Computed values

Pca2₁ ZrO₂ with 12.5% V on cation sites and 6.25% N on anion sites, zero external stress, random alloy modelled by one Zr₂₈V₄O₆₀N₄ SQS by r2SCAN+rVV10 (remark: not checked against measurements; the polar phase is strongly distorted; a more distorted form of the stress-free polar phase is lower) => VRH bulk modulus 185 GPa, shear modulus (Voigt–Reuss–Hill average) 77 GPa
HfSiO₄ (I4₁/amd), Va_O-Va_O complex, charge +1, spin 1/2, about C2v symmetry, nucleus: O with 1 Si at 1.63 Å and 2 Hf at 2.14 to 2.22 Å, 3.51 Å from the atom with the most spin, mean of 4 alike by r2SCAN on HSE06 geometries => ¹⁷O CQ -2.36 MHz, Voronoi spin population of the atom 0.020 electrons
gas-phase reaction SiH3(NSi2H6) → SiH3 + NSi2H6, NSi2H6: disilylamido by ωB97M-V//PBE0-D3(BJ) (remark: not checked against measurements) => reaction enthalpy for bond cleavage at 298 K 458.8 kJ/mol, ΔrG (298 K, 1 bar) 405 kJ/mol, ΔrG (500 K, 1 bar) 368 kJ/mol, ΔrG (700 K, 1 bar) 332 kJ/mol
Si(100)-(2×1), with one Cl on each dimer atom, etch step (*O)2(*SiCl)SiCl + HCl(g) → (*O)2SiCl2 + *SiHCl (HCl breaking the Si-Si dimer bond; O inserted in two of its back bonds), 1.18 nm² cell by transition-state theory on HSE06-D3(BJ)//r2SCAN+rVV10 (remark: r2SCAN+rVV10 missed its lab check on barriers) => log10 of the pseudo-first-order rate constant in s⁻¹ per free site, from the gas at 1 Torr and 25 °C -26.7, log10 of the pseudo-first-order rate constant in s⁻¹ per free site, from the gas at 1 Torr and 250 °C -14.1, log10 of the pseudo-first-order rate constant in s⁻¹ per free site, from the gas at 1 Torr and 600 °C -7.2, log10 of the rate coefficient in s⁻¹ for crossing the activation barrier from the adsorbed state, 25 °C -20.2
fluorite-type In₂Pt by r2SCAN + Boltzmann transport with electron-phonon scattering (remark: this method missed its lab check) => intrinsic (phonon-limited) resistivity ρ at 295 K 5.66 μΩ·cm, EMFP at 295 K (ρλ product / phonon-limited resistivity) 16.8 nm
amorphous In-Ga-Zn-O (In:Ga:Zn = 1:3:2), O atom (bonded to 1 In, 1 Ga and 1 Zn; 3.29 Å from the defect) at an O vacancy holding one H (charge +1; as H on metal; the missing O was bonded to 1 In and 2 Ga; nearest metals Ga at 1.9 Å, Ga at 1.9 Å, In at 2.7 Å, Zn at 3.4 Å and In at 3.5 Å) by LAK on r2SCAN geometries (remark: such values missed their lab check; a learned potential made the glass) => ¹⁷O quadrupolar coupling constant C_Q -2.91 MHz
bare Co(0001), C atom (in C6H5S; bonded to 2 C and S, and to Co of the surface) of reacted PhSH (split into C6H5S (on Co) and H (on Co)), coverage 1.19 per nm² by PBEsol ΔSCF on r2SCAN+rVV10 geometries (remark: not checked against measurements; other products may be lower) => core-level C 1s binding-energy shift (relative to C bonded to 2 C and S in gaseous PhSH, after adding the adsorbate-free surface's work function) -1.40 eV
polar orthorhombic (Pca2_1) HfO₂, Si on 3.12% of cation sites, uncompensated O vacancies on 3.12% of O sites, σ = 0, Hf₃₁SiO₆₂ SQS (one configuration), monodomain, direction 1 = longest axis, direction 3 = +P defined from the fluorite structure by r2SCAN+rVV10 (remark: not checked against measurements) => d33 -3.1 pm/V, d31 -2.3 pm/V, d32 -1.2 pm/V, d15 -2.1 pm/V, d24 8.2 pm/V, d33,f (clamped film, along c) -4.21 pm/V
O vacancy with 2 added F atoms near the amorphous HfO₂/amorphous In₂O₃ interface, distance from interface 1 into the amorphous HfO₂: 5.4 Å by hybrid DFT (HSE06) (remark: one site in one model; a nearby site is lower; a lower state of another sort isn't counted; a lower structure may be missing; not checked against measurements) => binding energy of 2 F relative to free atoms (positive = bound), with the Fermi level at the valence band maximum of amorphous In₂O₃ 5.05 eV, −ΔE for the capture of 2 free F atoms, EF at midgap of a-In₂O₃ 7.08 eV, −ΔE for the capture of 2 free F atoms, EF at the CBM of a-In₂O₃ 9.12 eV
[Fe(NO₃)(H₂O)₅]²⁺ dissolved in water, pentagonal bipyramidal, sextet, ligand bound by 2 O; ligand, in any protonation state: nitrate by B3LYP-D4/C-PCM with no outer waters => r(O–H) for the most positive H 0.974 Å, ZPVE 369.7 kJ/mol, coordination number of Fe 7
the aqueous equilibrium [AlF4(H2O)2]⁻ + F⁻ ⇌ [AlF5(H2O)]²⁻ + H2O by ωB97M-V/SMD//B3LYP-D4 with no outer waters (remark: this method missed its lab check; the method's mean absolute error on like measurements is 8.1 log units) => log10 K_assoc at T = 25 °C 10.4, standard free energy of reaction (ΔG°_r, 25 °C) -59.5 kJ/mol
amorphous In-Ga-Zn-O (In:Ga:Zn = 3:1:2), Ga atom (bonded to 5 O at 1.87 to 2.00 Å), defect-free, melt-quenched sample 6 by r2SCAN with semicore states (remark: such values missed their lab check; a learned potential made the glass) => nuclear quadrupole coupling constant C_Q of ⁷¹Ga 10.9 MHz
amorphous In-Ga-Zn-O (In:Ga:Zn = 10:1:1), O vacancy (charge +1; the missing O was bonded to 2 Ga and 1 Zn; nearest metals Ga at 1.8 Å, Ga at 1.9 Å, Zn at 2.1 Å, Ga at 3.2 Å and In at 3.5 Å) by hybrid DFT (HSE06) (remark: not checked against measurements; a learned potential made the glass; it may ionize in a larger cell) => energy of charge state q minus the mean energy of states q−1 and q+1 (q is never stable when positive) 1.38 eV
Si-Si oxidation in the Si(SiH₃)₂(OH)-SiH₃ silicon cluster model by H₂O₂(aq), with 3 extra water molecules treated explicitly, 1 mol L⁻¹ etchant, oxidation via a multistep mechanism by PBE0-D3(BJ)/SMD//B3LYP-D4 (remark: this method missed its lab check; in ωB97M-V/SMD it lies below a neighboring minimum, so is no barrier from that side) => free energy of TS1 (Si–O formation with H transfer) relative to the isolated reactants at 25 °C 74.0 kJ/mol
hydroxylated α-Al₂O₃(0001) (15.3 bridging OH/nm²), Ti atom (in Cl3Ti; bonded to 3 Cl, and to 3 O of the surface) of the adsorbed product of the step O-H* + TiCl4 → O-TiCl3* + HCl, adsorbed at an areal density of 0.73/nm² by r2SCAN+rVV10 (remark: the product may have lower forms) => shortest Ti-Cl bond distance 2.27 Å, largest bonded Ti–Cl distance 2.34 Å, distance from Ti to the nearest surface O atom 1.82 Å, largest Ti(adsorbate)–O(surface) bond distance 2.20 Å, height h above the top non-H atom of the adsorbate-free slab 1.5 Å
Al(CH₃)₂ClI* ⟶ Al(CH₃)₂Cl* + I* at the Al-terminated (110) facet of γ-phase TiAl by rev-vdW-DF2 (remark: this method missed its lab check) => energy barrier for the surface reaction from the adsorbed initial state 0.55 eV
α-quartz SiO2 (P3221), vacancy of Si, net spin 0 μB at charge 0 and 1 μB at charge -1, in a metastable form at charge -1 by HISS (remark: one charge is never the lowest (negative U); this method missed its lab check) => charge-state transition level (0/−1) referenced to the VBM 5.05 eV, charge-state transition level (0/−1) under the CBM 3.93 eV
amorphous In-Ga-Zn oxide (In:Ga:Zn = 1:1:2), In atom (bonded to 6 O at 2.09 to 2.26 Å), defect-free, quenched sample 2 by HSE06 on r2SCAN geometries (remark: such values missed their lab check, which had only other elements; a learned potential made the glass; the sign means little, as η is near 1) => ¹¹⁵In C_Q -226 MHz
wurtzite GaN with 41.7% Sc on the cation sublattice, (0001) thin film under -3% biaxial strain, one quasirandom Ga₂₈Sc₂₀N₄₈ supercell, monodomain state by DFT (LDA) (remark: not checked against measurements) => elastic modulus C11 296 GPa, elastic modulus C12 164 GPa, elastic modulus C13 144 GPa, elastic modulus C33 284 GPa, elastic modulus C44 55 GPa
gaseous SiEt(OMe)3, name: ethyltrimethoxysilane by ωB97M-V//ωB97X-D3(BJ) => cation relaxation energy (E_relaxed − E_neutral geometry) -0.99 eV
c-BN, F_N defect, q = +1, spin S = 1/2 by HSE06 (partly with r2SCAN force constants) + T-matrix (remark: not checked against measurements; the defect's scattering is probably a little low; a weak resonance can come from the cell's size; leaves out scattering by the defect's spin or reorientation; from a small supercell, whose images affect the defect strongly; rough, as an atom is too loosely held to be harmonic; rough, as its distortion may be an artifact of one k-point) => resonance frequency for phonon scattering 2.2 THz
HCHO* dissociation to CH₂* and O* on NiSi(010) with mixed Ni/Si termination (indexed with b < a < c) by harmonic transition-state theory on RPBE//rev-vdW-DF2 => log10 of the forward rate constant in s⁻¹ at 200 °C -1.6, log10 of the forward rate constant in s⁻¹ at 300 °C 1.0, log10 of the forward rate constant in s⁻¹ at 400 °C 2.8, log₁₀(k_−1/s⁻¹), reverse step, per site with θ = 1 for each reacting adsorbate, T = 300 °C -7.7, reactive sticking coefficient at 300 °C (log10) -2.1
amorphous Ta2O5 with 4.7 OH per nm², tricarbonyl(2,3-dimethylbutadiene)ruthenium adsorbed, 1.27 nm² cell by r2SCAN+rVV10 (remark: one patch of a glass that a learned potential made; the slab has a lower form) => nearest-neighbour distance from the molecule's O to surface H 2.15 Å, Bader charge of the adsorbate 0.01 e
first intermediate in the aqueous cleavage of the Ge-O bond of GeF3-OSiH3 (a cluster model of SiGe's oxide) by water, 3 further explicit waters, in pure water, associative path; at this point: adduct by B3LYP-D4/C-PCM => r(Ge–O_leaving) 1.781 Å
unsupported (001) thin film of β-phase (C2/m) Ga₂O₃ with a thickness of 6 cation layers, indexed with a = 12.2 Å, b = 3.0 Å, c = 5.8 Å, clean slab biaxially strained by +2% by r2SCAN+rVV10 (remark: not checked against measurements) => separation of cation layers 1 and 2 (layer 1 outermost, mean of the two faces) 3.035 Å, separation of cation layers 2 and 3 (layer 1 outermost, mean of the two faces) 2.917 Å, separation of cation layers 3 and 4 (layer 1 outermost, mean of the two faces) 2.654 Å
W(110)-(2×1)-O (0.5 ML, threefold hollow sites), HfCl4 adsorbed, cell footprint 1.13 nm² by optB88-vdW//r2SCAN+rVV10 (remark: not checked against measurements) => molecular adsorption energy (negative if bound) -1.82 eV
diamond-cubic Ge (Fd-3m), C_Ge-Hᵢ complex, ground-state configuration in each charge state by hybrid DFT (HSE06) => minimum principal component of the elastic dipole tensor, charge state -1, Fermi level at the valence band maximum (positive for expansion) -12.2 eV, intermediate principal value of the elastic dipole tensor (positive = expansive) for charge state -1, Fermi level at the VBM -12.2 eV, elastic dipole tensor, max. principal value (q = -1, EF at VBM, > 0 for expansion) 3.1 eV
amorphous In-Ga-Zn-O (In:Ga:Zn = 2:1:2), O atom (of a hydroxyl; neighbours Ga at 1.90 Å (which has 4 O), Zn at 2.06 Å (4 O), Zn at 2.24 Å (5 O); H at 1.008 Å; 1.01 Å from the defect) at interstitial H (charge -1; as a hydroxyl; nearest metals Zn at 2.3 Å, Ga at 2.5 Å, Ga at 2.5 Å, Zn at 2.6 Å and Zn at 2.8 Å) by HSE06 ΔSCF on r2SCAN geometries (remark: a learned potential made the glass; metals trap two of the electrons, and in HSE06 such forms are almost never as stable as charge +1; without the cell's charged background, about 0.2 eV higher per unit of positive charge) => O 1s XPS binding energy shift vs. the mean over O atoms in the defect-free film 1.35 eV
the gas-phase protolysis Ir(MeCp)(chd) + N2H4 → Ir(NH2NH)(chd) + MeCpH, MeCpH: 1-methylcyclopentadiene, chd: 1,3-cyclohexadiene by transition-state theory with Eckart tunneling on PBE0-D3(BJ)//ωB97X-D3(BJ) (remark: the same calculation in ωB97M-V missed its lab check on rates) => decadic logarithm of the reaction rate constant in cm³ per molecule per second at 100 °C in the high-pressure limit -34.5, decadic logarithm of the reaction rate constant in cm³ per molecule per second at 200 °C in the high-pressure limit -30.4, decadic logarithm of the reaction rate constant in cm³ per molecule per second at 300 °C in the high-pressure limit -27.7, decadic logarithm of the reaction rate constant in cm³ per molecule per second at 400 °C in the high-pressure limit -25.8
cubic Sc₂O₃ (Ia-3), Va_Sc-Hᵢ complex, ground-state configuration in each charge state by hybrid DFT (HSE06) (remark: the pair may not be bound; not checked against measurements) => minimum principal component of the elastic dipole tensor, charge state -4, Fermi level at the valence band maximum (positive for expansion) 16.7 eV, intermediate principal value of the elastic dipole tensor (positive = expansive) for charge state -4, Fermi level at the VBM 16.7 eV, elastic dipole tensor, max. principal value (q = -4, EF at VBM, > 0 for expansion) 23.3 eV
gas-phase dissociation Sn(SiMe3)Cl3 → Sn(SiMe3)Cl2 + Cl by PBE0-D3(BJ)//ωB97X-D3(BJ) (remark: not checked against measurements) => bond dissociation energy D_0 3.67 eV
Os₃MgB₄ (Cmcm), geometry optimized at the r²SCAN level, axis convention a < c < b by LAK => ballistic-limit conductance per cross-sectional area, current crossing the (111) plane 0.439 ×10¹⁵ S/m²